rhombohedral Ni₂MnTi₃(AsO₄)₆ (R3) / r2SCAN+U (remark: the magnetic order is undecided) / magnetization M 0.03 μB per atom
orthorhombic Pm₆HgS₄ (Cmcm) / r2SCAN+rVV10 (remark: 4f moments left out; the magnetic order is undecided) / magnetization M 0.07 μB per atom
tetragonal YPtGa₅ (P4/mmm) / DFT-r2SCAN / magnetization M 0.00 μB per atom
TiNb2O6 (P321) / DFT-r2SCAN / magnetization M 0.22 μB per atom
Cu3SbTe4 (I-42m) / DFT-r2SCAN / magnetization M 0.00 μB per atom
orthorhombic NaIn₂Ga (Pnma) / r2SCAN+rVV10 / magnetization M 0.00 μB per atom
tetragonal Sr₂Ca₂Bi₂O (I4/mmm) / DFT-HSE06 / magnetization M 0.00 μB per atom
cubic Sr₂GeO₄ (Fd3̄m) / DFT-HSE06 / magnetization M 0.00 μB per atom
orthorhombic SrLaGaO₄ (P2₁2₁2₁) / DFT-r2SCAN / magnetization M 0.00 μB per atom
rhombohedral Ca₂P₂Se₆ (R3̄) / r2SCAN+rVV10 / magnetization M 0.00 μB per atom
monoclinic Sc₆SbSe₅ (C2/m) / DFT-PBEsol / magnetization M 0.00 μB per atom
hexagonal Sc₂GeN (P6₃/mmc) / DFT-r2SCAN / magnetization M 0.00 μB per atom
rhombohedral BiMg₂FeO₆ (R3) / DFT-r2SCAN / magnetization M 0.00 μB per atom
orthorhombic KAlSb₄ (Pnma) / r2SCAN+rVV10 / magnetization M 0.00 μB per atom
tetragonal Ag₅Te₃ (I4/mcm) / r2SCAN+rVV10 / magnetization M 0.00 μB per atom
monoclinic Ca₂FePdO₆ (P2₁/c) / r2SCAN+U / magnetization M 0.00 μB per atom